Calculated properties

With DFT (r2SCAN), we obtain for the F-43m phase of BAs with Be-for-B substitution at 3.12% of the B positions (doping level 1.1×10²¹ cm⁻³) (regularly spaced neutral dopants, constrained to the pristine r2SCAN cell, no SO coupling) (remark: not checked against measurements) a ratio of free-hole concentration to dopant concentration of 1.

With TASK on r²SCAN geometries, we obtain for Mg-doped InAlP2 (P-4m2, 3.12% of In sites substituted, 3.4×10²⁰ cm⁻³) (periodically doped ordered alloy, neutral impurities, r2SCAN cell parameters from before doping, excluding SOC) (remark: not checked against measurements) a ratio of free-hole concentration to dopant concentration of 1.

With LAK on r²SCAN+rVV10 geometries, we obtain for As-doped γ-InSe (space group R3m), 2% As on the Se sublattice, 3.4×10²⁰ cm⁻³ (bulk layered host, neutral dopants in periodic supercell geometry at the site neighboring 3 In (bottom half of the layer in z), lattice held at undoped r2SCAN+rVV10 values, site sym. 3m, w/o SOC) (remark: not checked against measurements; another form is close in energy, and other methods may prefer it) a ratio of free-hole concentration to dopant concentration of 1.

Calculations on the F-43m phase of SiGe with Zn-for-Ge substitution at 6.25% of the Ge positions (doping level 1.5×10²¹ cm⁻³) (periodically doped ordered alloy, neutral impurities, r2SCAN cell parameters from before doping, excluding SOC) with HSE06 on r²SCAN geometries (remark: not checked against measurements) yield a ratio of free-hole concentration to dopant concentration of 2 and a computed bandgap of the undoped material of 1.091 eV.

With HSE06 on r²SCAN geometries, we obtain for the F-43m phase of GaSb with C-for-Sb substitution at 6.25% of the Sb positions (doping level 1.1×10²¹ cm⁻³) (non-SOC calculation, ordered array of charge-neutral dopants, undoped r2SCAN+rVV10 cell parameters) (remark: not checked against measurements) a ratio of free-hole concentration to dopant concentration of 1 and a computed bandgap of the undoped material of 0.838 eV.

Calculations on In-doped Si3Ge (P-4m2, 3.12% of Ge sites substituted, 3.8×10²⁰ cm⁻³) (periodically doped ordered alloy, neutral impurities, r2SCAN cell parameters from before doping, excluding SOC) with HSE06 on r²SCAN geometries (remark: not checked against measurements) yield a ratio of free-hole concentration to dopant concentration of 1 and a computed bandgap of the undoped material of 0.905 eV.

Calculations on P-site-doped GaP (F-43m) with 3.9×10²⁰ Ge atoms per cm³ (1.56% of that sublattice) (regularly spaced neutral dopants, constrained to the pristine r2SCAN cell, no SO coupling) with TASK on r²SCAN geometries (remark: not checked against measurements; one dopant per cell can't show mixed charge states) yield a ratio of free-hole concentration to dopant concentration of 1.